| Formula | System | Method | Remark | Optical permittivity perpendicular to c | Optical permittivity along c |
|---|---|---|---|---|---|
| wurtzite GaN alloyed with Sr and Sn at 8.33% and 8.33% of the cation sites, respectively | zero pressure, one Ga₄₀Sr₄Sn₄N₄₈ SQS | HSE06 | the same calculation in r2SCAN+rVV10 missed its lab check | 5.39 | 5.53 |
| wurtzite GaN alloyed with Be and Ge at 4.17% and 4.17% of the cation sites, respectively | zero pressure, one Ga₄₄Be₂Ge₂N₄₈ SQS | HSE06 | the same calculation in r2SCAN+rVV10 missed its lab check | 5.07 | 5.21 |